| formula | space group | case | method | remark | result |
|---|---|---|---|---|---|
| SrMn(SeO3)2 | P21/c | (011) surface, ending in O over Mn | r2SCAN+U | - | surface energy 0.34 J/m² |
| low-pressure magnesium boron nitride | - | (10-10) surface plane, Mg2N-terminated, with Mg2B2N4 beneath | r2SCAN meta-GGA | - | outer atoms move out from slab middle (Mg) -0.14 Å; outer atoms move out from slab middle (N) -0.12 Å |
| monoclinic Sr2TaN3 | C2/c | Sr-on-Ta antisite (SrTa), at the chemical potential limit most favorable to the defect | r2SCAN with HSE06 band edges | - | formation energy with Fermi level in mid gap 3.21 eV |
| cubic YSc3O6 | Ia-3 | neutral Y vacancy (VY), Y-rich | r2SCAN meta-GGA | - | unrelaxed formation energy 15.12 eV; change of net moment 1 μB |
| ceria (CeO2) | Fm-3m | Cr interstitial defect (Cr_i), at the chemical potential limit most favorable to the defect | r2SCAN with HSE06 band edges | further charges may be stable | formation energy with Fermi level in mid gap 0.37 eV |
| tolovkite (IrSbS) | P213 | (110) surface, ending in S over Ir | r2SCAN meta-GGA | - | work function 4.54 eV |
| monoclinic LaY7O12 | C2/c | (011) surface plane, terminated by 3 O, with 6 O beneath | r2SCAN meta-GGA | - | outer atoms move out from slab middle (O) -0.13 Å |
| orthorhombic Rb2Li14Pb3O14 | Immm | Pb-on-Li antisite (PbLi), Wyckoff 16o, x = 0.23, y = 0.34, z = 0.13, most favourable growth conditions for forming this defect | r2SCAN with HSE06 band edges | further charges may be stable | formation energy with Fermi level in mid gap 1.81 eV |
| BaMn2Si2O7 | C2/c | (110) surface, ending in O over O and O, from the bulk band edges | r2SCAN+U | - | ionization potential 5.39 eV |
| InGaZnO4 | P2/m | vacancy of Ga next to a vacancy of O, an ordered alloy | HSE06 hybrid DFT | - | metastable transition level above valence band (+1/0) 0.86 eV; metastable transition level below conduction band (+1/0) 2.13 eV |
| orthorhombic ordered Mg0.5Zn0.5O | Pmc21 | O vacancy (VO), Wyckoff position 2a (0, 0.16, 0.62) | r2SCAN with HSE06 band edges | further charges may be stable | transition level above valence band (+2/0) 2.28 eV; transition level below conduction band (+2/0) 1.58 eV |
| rhombohedral Ca4Ag3Sn | R-3m | (10-11) surface plane, Ag-terminated, with Ca, Ag, Ca and Sn beneath and, on the other side, Ca-terminated, with Ag, Ca and Sn beneath | r2SCAN meta-GGA | - | mean surface energy 0.79 J/m²; mean tensile surface stress averaged over directions 0.3 N/m |